F-transfer step from adsorbed CF2C(O)O to the Rh(211) surface, CF2C(O)O* → CFC(O)O* + F* by r2SCAN+rVV10//rev-vdW-DF2 (remark: not checked against measurements; the slab's lower magnetic state isn't used) => energy of reaction with all species adsorbed separately -0.75 eV
amorphous Si3N4 with 4.3 NH2 and 4.3 NH per 100 Å² of surface, reaction C2H2N3* + H* → triazole at a full inhibitor layer of 1,2,4-triazole (bound by triazole + NH2* → C2H2N3* + NH3; 3.4 per nm²), 1.16 nm² cell by ωB97M-V//r2SCAN+rVV10 (remark: r2SCAN+rVV10 missed its lab check on layers' densities and losses; its edge-sharing tetrahedra may be unusually reactive; one patch of a glass that a learned potential made; the slab has a lower form) => energy of reaction to the adsorbed products 1.73 eV, energy of reaction to the separated products 3.84 eV, E_des of the gaseous product 2.11 eV
elementary step *SiO → *O + *Si on Mo(110) by RPBE//rev-vdW-DF2 (remark: not checked against measurements) => energy of reaction with all species adsorbed separately -0.95 eV
CH2C(C)C(C)CH2(ads) → 2 CH2CC(ads) on Ru(10-15) by rev-vdW-DF2 (remark: not checked against measurements) => energy of reaction with all species adsorbed separately -0.51 eV
H-transfer step from adsorbed CCHCHO to the Co(0001) surface, CCHCHO* → CCHCO* + H* by RPBE//rev-vdW-DF2 (remark: not checked against measurements) => energy of reaction with all species adsorbed separately 0.23 eV
Cu(111) (clean surface), reaction C4H9S* + H2 → BuSH + H* at a full inhibitor layer of butanethiol (bound by BuSH → C4H9S* + ½ H2; 6.1 per nm²), 1.48 nm² cell by optB88-vdW//r2SCAN+rVV10 (remark: r2SCAN+rVV10 missed its lab check on layers' densities and losses) => reaction energy with the products still adsorbed, referenced to the separated reactants 0.74 eV, ΔE_rxn (separated reactants → separated products) 1.70 eV, energy of the separated products relative to the separated reactants, with surface annealing 1.45 eV, E_des of the gaseous product 0.96 eV
CH2C* → CH2* + C* on Al-terminated RuAl(100) by r2SCAN+rVV10//rev-vdW-DF2 (remark: not checked against measurements) => energy of reaction with all species adsorbed separately 0.80 eV
bond-breaking step that turns adsorbed CNH into adsorbed CN plus hydrogen adatom on Al/Sc-terminated Al3Sc(111) by optB88-vdW//rev-vdW-DF2 (remark: not checked against measurements; the surface itself rearranges) => energy of reaction with all species adsorbed separately -0.57 eV
SiO2(101) (α-cristobalite, 4.9 Si-H/nm²), reaction MoOCl4 → MoOCl4* (with its Mo=O added across a bond of the surface's Si, which opens), 1.63 nm² cell by HSE06-D3(BJ)//r2SCAN+rVV10 (remark: not checked against measurements) => reaction energy with the products still adsorbed, referenced to the separated reactants 0.52 eV
otherwise H-covered Si(110), reaction GeCl2(g) → GeCl2* (addition to dangling bonds; the Ge atom bridges the two sites) at two bonded surface atoms (bare Ge and bare Ge), 1.25 nm² cell by HSE06-D3(BJ)//r2SCAN+rVV10 with a ωB97M-V cluster correction (remark: not checked against measurements) => energy change on going from the separated reactants to the product -0.85 eV
Mo(HF)(NH)* dissociation to Mo(NH)* + HF* on β-Mo2N(001) (Mo/N termination) by RPBE//rev-vdW-DF2 (remark: this method puts whole depositions too far uphill; the program warned about an electronic state) => energy of reaction with all species adsorbed separately 0.18 eV
a-HfO2 with a surface OH coverage of 6.7 per nm², reaction [C4H9O3P]H* + Hf(OtBu)4 → [C4H9O3P]Hf(OtBu)3* + tBuOH (Hf(OtBu)4 = tetrakis(tert-butoxo)hafnium) at a full inhibitor layer of butylphosphonic acid (bound by BuPO3H2 + OH* → PC4H10O3* + H2O; 3.3 per nm²), less one molecule per cell,, 1.19 nm² cell by ωB97M-V//r2SCAN+rVV10 (remark: not checked against measurements; one patch of a glass that a learned potential made; other bonds change too) => reaction energy with the products still adsorbed, referenced to the separated reactants -1.44 eV, ΔE_rxn (separated reactants → separated products) -0.55 eV
reaction SiH* → H* + Si* on Si/Ti-terminated C54-TiSi2(131) (axes a < b < c) by rev-vdW-DF2 (remark: not checked against measurements) => energy of reaction with all species adsorbed separately -0.06 eV
decomposition of adsorbed CCHCHCO to adsorbed CHCHC and adsorbed CO on the Ir(211) surface by optB88-vdW//rev-vdW-DF2 (remark: not checked against measurements) => energy of reaction with all species adsorbed separately -1.18 eV
the reaction SiCl2I* → SiCl2* + I* on Si-terminated tetragonal MoSi2(112) by optB88-vdW//rev-vdW-DF2 (remark: not checked against measurements) => energy of reaction with all species adsorbed separately -0.34 eV
silicon (100) surface, 2×1 dimer reconstruction, with one hydrogen atom on each dimer atom, reaction RuCpEt(CO)2 → Ru(C5H5)Et(CO)* + CO (RuCpEt(CO)2 = dicarbonyl(cyclopentadienyl)(ethyl)ruthenium), 1.18 nm² cell by HSE06-D3(BJ)//r2SCAN+rVV10 (remark: not checked against measurements) => reaction energy with the products still adsorbed, referenced to the separated reactants -0.02 eV, ΔE_rxn (separated reactants → separated products) 0.16 eV, E_des of the gaseous product 0.18 eV
the reaction Rh(acac)* + H* → Rh* + Hacac* on Si-terminated MnP-type RhSi(011) (axes b < a < c), Hacac: acetylacetone (enol), acac: acetylacetonate by r2SCAN+rVV10//rev-vdW-DF2 (remark: this method puts whole depositions too far uphill) => energy of reaction with all species adsorbed separately 1.44 eV
bare a-InGaZnO4 slab, etch step *In + *OH + HCl(g) → *In-Cl + H2O(g) (HCl turning OH into H2O, with its Cl going to In; once the site has reacted with 1 HCl), 1.16 nm² cell by HSE06-D3(BJ)//r2SCAN+rVV10 (remark: not checked against measurements; one patch of a glass that a learned potential made; other bonds change too; the reference surface relaxed to a lower form) => ΔE_rxn (separated reactants → separated products) -0.28 eV, E(adsorbed products) − E(separated reactants) -1.48 eV, desorption energy of the volatile product 1.20 eV
the reaction Ta(CH3)3Cl2* + H* → Ta(CH3)2Cl2* + CH4* on N-terminated ε-TaN(10-11) by rev-vdW-DF2 (remark: this method puts whole depositions too far uphill) => energy of reaction with all species adsorbed separately -0.30 eV
reaction Al(Me-amd)* → Al* + Me-amd* on Ni(111), Me-amd: N,N'-dimethylacetamidinate by RPBE//rev-vdW-DF2 (remark: this method puts whole depositions too far uphill) => energy of reaction with all species adsorbed separately 1.75 eV
dissociation of Ni(cyclo[CCHCHCHCH])(CH2CHCH2)* into Ni(CH2CHCH2)* and cyclo[CCHCHCHCH]* on Al/Ni-terminated NiAl(110) by RPBE//rev-vdW-DF2 (remark: this method puts whole depositions too far uphill) => energy of reaction with all species adsorbed separately 0.20 eV
clean Si0.75Ge0.25(001)-(2×1) with ain-plane = a_Si (ε = −1.0%), reaction AsH3(g) → AsH2* + H* (dissociative adsorption) at the two atoms of one dimer (bare Ge and bare Ge), 2.36 nm² cell by r2SCAN+rVV10 (remark: not checked against measurements; one random arrangement of the alloy) => energy change on going from the separated reactants to the product -1.80 eV
Pt(111) (clean surface), reaction HfCl4 → HfCl3* + Cl* at a full inhibitor layer of acetylacetone (enol) (bound by Hacac → C5H7O2* + ½ H2; 2.4 per nm²), less one molecule per cell,, 1.67 nm² cell by r2SCAN+rVV10 (remark: not checked against measurements) => reaction energy with the products still adsorbed, referenced to the separated reactants -1.84 eV
H-loss step CHOH* → HCO* + H* on the ScSi(010) slab (Sc/Si-terminated, bulk cell edges c < a < b) by RPBE//rev-vdW-DF2 (remark: not checked against measurements; the program warned about an electronic state) => energy of reaction with all species adsorbed separately -1.25 eV
dissociation of adsorbed CH2C(CH)CH2 into adsorbed CH2CCH2 and CH on the Si-terminated (112) surface of tetragonal WSi2 by r2SCAN+rVV10//rev-vdW-DF2 (remark: not checked against measurements; the surface itself rearranges) => energy of reaction with all species adsorbed separately 0.16 eV
bare W(110), reaction SiH3(nBu) → C4H11Si* + H* (by C-H scission; SiH3(nBu) = butylsilane), 1.13 nm² cell by optB88-vdW//r2SCAN+rVV10 (remark: not checked against measurements) => reaction energy with the products still adsorbed, referenced to the separated reactants -2.61 eV
the reaction Si2H6* + F* → SiH3SiH2* + HF* on Si-terminated TaSi2(10-12) by r2SCAN+rVV10//rev-vdW-DF2 (remark: not checked against measurements; an adsorbate has partly split) => energy of reaction with all species adsorbed separately 0.94 eV
F-doped silicon oxide (SiOF) with 7 at.% F (amorphous Si36F8O68 model), reaction Si-O + HCl → Si-Cl + H-O of one molecule with one Si-O bond, mean over 3 typical bonds by r2SCAN on r2SCAN+rVV10 geometries (remark: the same calculation in r2SCAN+rVV10 missed its lab check on reaction energies; the glass is a bond-switching model; at some sites the attacked bond doesn't fully break) => reaction energy ΔE referenced to the isolated molecule and the bare glass, negative if favorable 1.19 eV